Calculated properties

crystal; symmetry; case; functional; remark; result
PdAg; Pmmn; -; DFT-HSE06; -; K0 124 GPa
cytosine monohydrate (C4H7N3O2); P21/c; -; r2SCAN+rVV10; -; formation energy from the elements -0.26 eV/atom
In5AlSb6; Pm; -; r2SCANh; -; theoretical bandgap 0.73 eV
Gd3Si7; Cmmm; -; DFT-r2SCAN; -; "density of states within about 0.2 eV of the Fermi energy 0.259 states/eV per atom; spin polarization near the Fermi level -16.95 %; largest single-site spin moment (m_max) 7.098 Bohr magnetons"
BaCa2NP; P4/mmm; -; HSE12s; -; theoretical bandgap 0.51 eV
CCl3F; Pnma; -; r2SCAN+D3(BJ)+SOC; doubtful; mh* (harmonic average over directions) 4.421 mₑ
Pb3SnTe4; Cmmm; -; DFT-HSE06; -; theoretical minimum direct band gap 0.777 eV
Ca3In2O6; I4/mmm; at 12 GPa; DFT-r2SCAN; -; "unit cell dimension a 3.968 Å; c-axis length 18.67 Å; ρ 5.038 g cm⁻³; mean nearest-neighbor separation 2.074 Å; shortest center-to-vertex distance in the O coordination polyhedron 2.017 Å; maximum first-shell O–neighbour separation r_max 2.102 Å"
Pb4Zn4Se7Te; P3m1; -; DFT-HSE06; -; theoretical bandgap 0.47 eV
Li2MnCl4; I-42m; biaxial ε∥ = +2.4%, (001) plane; SOGGA; -; average volume per atom 23.6 A^3/atom
Nb2WCo5; Imm2; fixed Nb2WMo5 cell; DFT-PBEsol; -; magnetization M 0.66 Bohr magnetons per atom
GeSi7; Cm; biaxial ε∥ = +0.8%, (010) plane; DFT-PBEsol; doubtful; electron effective mass 0.27 mₑ
NaCa2GaO4; I-42m; -; DFT-HSE06; -; electron effective mass 0.40 mₑ
TaNb2MoS8; Pmm2; at 1.5 GPa; r2SCAN+D3(BJ); -; "maximum first-shell S–neighbour separation r_max 2.470 Å; relative volume variation -2.916 %"
C2N2Te4; P21/c; -; HSE06+D3(BJ); doubtful: it includes the strain energy of another functional's geometry; formation energy from the elements 0.56 eV/atom
LiFeBr2I2; C2; -; DFT-HSE06; -; theoretical bandgap 2.64 eV
InGaS2Se; Cm; -; DFT-r2SCAN; -; K0 30 GPa
Ba2TaO4; I4/mmm; +1.6% uniaxial deformation along [001]; HSE12s; -; average volume per atom 15.9 A^3/atom
SrRuFeO6; P-31c; biaxial ε∥ = -4.5%, (0001) plane; M05; doubtful; theoretical bandgap 2.63 eV
MnFe2Pb3; Cmmm; -; DFT-r2SCAN; -; "density of states within about 0.2 eV of the Fermi energy 0.686 states/eV per atom; spin polarization near the Fermi level -51.56 %; largest single-site spin moment (m_max) 3.874 Bohr magnetons"
Li2RaSiSe4; I-42m; fixed Li2RaGeSe4 cell; DFT-HSE06; -; theoretical minimum direct band gap 3.031 eV
ScGaBr6; Fm-3m; fixed YGaBr6 cell; DFT-r2SCAN; doubtful; mh* (harmonic average over directions) 1.173 mₑ
C7H7ClO4; P-1; at 2 GPa; HSE06+D3(BJ); doubtful: the cell isn't fully relaxed; "theoretical minimum direct band gap 3.768 eV; mh* (harmonic average over directions) 3.254 mₑ"
BaIr2Ga5; Immm; -; DFT-PBEsol; -; formation energy from the elements -0.50 eV/atom